Simulation summary

We ran DFT (r2SCAN) on an O–N defect pair (OC–NC) in 4H-SiC (hk configuration on the C sublattice, M = 0 μB (q = +1) and 1 μB (q = 0), metastable geometry in the +1 charge state) (remark: one charge is never the lowest (negative U); this method missed its lab check) and found that its (+1/0) donor level above the valence band is 2.46 eV and its (+1/0) donor level below the conduction band is 0.15 eV.

We ran DD-r2SCAN on a Ru-for-Ga substitution (RuGa) in zinc blende GaP (lowest-energy configuration for each charge state) (remark: not checked against measurements) and found that its (+1/0) donor level above the valence band is 0.90 eV, its pressure coefficient of ε(+1/0) − E_V is -5 meV/GPa and its d[E_C − ε(+1/0)]/dP is -13 meV/GPa.